Compound	Case	Method	Remark	Result
dissociation step *OCHNCHC(O)O → *CHNCHO + *CO2 on the (111) facet of Cu	-	harmonic transition-state theory on r²SCAN+rVV10//rev-vdW-DF2	the same calculation in rev-vdW-DF2 missed its lab check on barriers	decadic logarithm of the forward rate coefficient in s⁻¹ at 200 °C 2.6; decadic logarithm of the forward rate coefficient in s⁻¹ at 300 °C 4.7; decadic logarithm of the forward rate coefficient in s⁻¹ at 400 °C 6.2; log10 of the backward rate constant in site⁻¹ s⁻¹ at 300 °C and unit coverages 8.0
reaction Ti(N(CH3)2)(Cp)* → Ti(Cp)* + N(CH3)2* on Si-terminated C54-TiSi2(111)	-	harmonic transition-state theory on optB88-vdW//rev-vdW-DF2	the same calculation in rev-vdW-DF2 missed its lab check on barriers	decadic logarithm of the forward rate coefficient in s⁻¹ at 200 °C 7.8; decadic logarithm of the forward rate coefficient in s⁻¹ at 300 °C 8.7; decadic logarithm of the forward rate coefficient in s⁻¹ at 400 °C 9.4; log10 of the backward rate constant in site⁻¹ s⁻¹ at 300 °C and unit coverages 4.5
*MoO(NH2)Cl4 → *MoO(HCl)(NH)Cl3 on β-Mo2N(001) (Mo/N termination)	-	harmonic transition-state theory on optB88-vdW//rev-vdW-DF2	the same calculation in rev-vdW-DF2 missed its lab check on barriers	decadic logarithm of the forward rate coefficient in s⁻¹ at 200 °C -4.0; decadic logarithm of the forward rate coefficient in s⁻¹ at 300 °C -0.9; decadic logarithm of the forward rate coefficient in s⁻¹ at 400 °C 1.3; 300 °C reverse rate constant, log10(k/s⁻¹) 5.6
reaction cyclo[CH2CH2CHCHCH]* → CpH* + H* on Si-terminated PtSi(011) (axes b < a < c)	-	harmonic transition-state theory on RPBE//rev-vdW-DF2	-	decadic logarithm of the forward rate coefficient in s⁻¹ at 200 °C 5.2; decadic logarithm of the forward rate coefficient in s⁻¹ at 300 °C 6.7; decadic logarithm of the forward rate coefficient in s⁻¹ at 400 °C 7.8; log10 of the backward rate constant in site⁻¹ s⁻¹ at 300 °C and unit coverages 2.7
surface dissociation step C2H4(ad) → 2 CH2(ad) on RhAl(110), Al/Rh termination	-	harmonic transition-state theory on optB88-vdW//rev-vdW-DF2	the same calculation in rev-vdW-DF2 missed its lab check on barriers	decadic logarithm of the forward rate coefficient in s⁻¹ at 200 °C -7.4; decadic logarithm of the forward rate coefficient in s⁻¹ at 300 °C -3.9; decadic logarithm of the forward rate coefficient in s⁻¹ at 400 °C -1.5; log10 of the backward rate constant in site⁻¹ s⁻¹ at 300 °C and unit coverages 7.5; log10 of the reaction probability per gas-surface collision at 300 °C -11.5
elementary step Al(N(CH3)2)Cl2* ⟶ AlCl2* + N(CH3)2* on Al/Sc-terminated Al3Sc(111)	-	harmonic transition-state theory on RPBE//rev-vdW-DF2	-	decadic logarithm of the forward rate coefficient in s⁻¹ at 200 °C 4.1; decadic logarithm of the forward rate coefficient in s⁻¹ at 300 °C 5.8; decadic logarithm of the forward rate coefficient in s⁻¹ at 400 °C 7.0; log10 of the backward rate constant in site⁻¹ s⁻¹ at 300 °C and unit coverages 7.0; log10 of the reaction probability per gas-surface collision at 300 °C -5.8
the reaction SiH2N(C(CH3)(NCH(CH3)2))(CH(CH3)2)* → iPr-amd* + SiH2* on Si-terminated CoSi2(111)	iPr-amd: N,N'-diisopropylacetamidinate	harmonic transition-state theory on optB88-vdW//rev-vdW-DF2	the same calculation in rev-vdW-DF2 missed its lab check on barriers	decadic logarithm of the forward rate coefficient in s⁻¹ at 200 °C 4.4; decadic logarithm of the forward rate coefficient in s⁻¹ at 300 °C 5.9; decadic logarithm of the forward rate coefficient in s⁻¹ at 400 °C 6.9; log10 of the backward rate constant in site⁻¹ s⁻¹ at 300 °C and unit coverages 6.9
the reaction CCN* → CN* + C* on Ru(0001)	-	harmonic transition-state theory on optB88-vdW//rev-vdW-DF2	the same calculation in rev-vdW-DF2 missed its lab check on barriers	decadic logarithm of the forward rate coefficient in s⁻¹ at 200 °C 3.0; decadic logarithm of the forward rate coefficient in s⁻¹ at 300 °C 4.6; decadic logarithm of the forward rate coefficient in s⁻¹ at 400 °C 5.8; log10 of the backward rate constant in site⁻¹ s⁻¹ at 300 °C and unit coverages -0.1
COOH(ads) → CO2(ads) + H(ads) on Si-terminated RhSi(011) (MnP type, axes b < a < c)	-	harmonic transition-state theory on RPBE//rev-vdW-DF2	-	decadic logarithm of the forward rate coefficient in s⁻¹ at 200 °C 6.1; decadic logarithm of the forward rate coefficient in s⁻¹ at 300 °C 7.3; decadic logarithm of the forward rate coefficient in s⁻¹ at 400 °C 8.1; log10 of the backward rate constant in site⁻¹ s⁻¹ at 300 °C and unit coverages 3.6
Ti–ligand bond breaking in Ti(CH3CH(CH3)O)3* to form Ti(CH3CH(CH3)O)2* and CH3CH(CH3)O* on the Al-terminated Al3Ti(110) slab	-	harmonic transition-state theory on RPBE//rev-vdW-DF2	-	decadic logarithm of the forward rate coefficient in s⁻¹ at 200 °C 1.4; decadic logarithm of the forward rate coefficient in s⁻¹ at 300 °C 3.2; decadic logarithm of the forward rate coefficient in s⁻¹ at 400 °C 4.6; log10 of the backward rate constant in site⁻¹ s⁻¹ at 300 °C and unit coverages 6.4
Langmuir–Hinshelwood reaction between TiBr2* and H* giving TiBr* and HBr* on Si-terminated TiSi(210) (axis convention b < c < a)	-	harmonic transition-state theory on RPBE//rev-vdW-DF2	the saddle is mainly another motion than the bond's breaking	log10 of the site-normalized forward rate constant in s⁻¹ at unit coverages, 200 °C -10.8; log10 of the site-normalized forward rate constant in s⁻¹ at unit coverages, 300 °C -6.3; log10 of the site-normalized forward rate constant in s⁻¹ at unit coverages, 400 °C -3.2; log10 of the backward rate constant in site⁻¹ s⁻¹ at 300 °C and unit coverages 11.1
CH3C(CH2)CH3* → CH3C(CH)CH3* + H* on the Si-terminated TaSi2(10-12) surface	-	harmonic transition-state theory on rev-vdW-DF2	this method missed its lab check on barriers	decadic logarithm of the forward rate coefficient in s⁻¹ at 200 °C 6.6; decadic logarithm of the forward rate coefficient in s⁻¹ at 300 °C 7.8; decadic logarithm of the forward rate coefficient in s⁻¹ at 400 °C 8.6; log10 of the backward rate constant in site⁻¹ s⁻¹ at 300 °C and unit coverages 4.9; log10 of the reaction probability per gas-surface collision at 300 °C -2.5